Computed values

one Re atom on free-standing graphene with a divacancy whose 4 rim atoms each carry one H
functional: HSE06+rVV10 on r²SCAN+rVV10 geometries
remark: the same calculation in r2SCAN+rVV10 missed its lab check; a lower state that displaces an atom of the sheet isn't counted
most favorable site energy, adatom on the perfect sheet as reference: -2.48 eV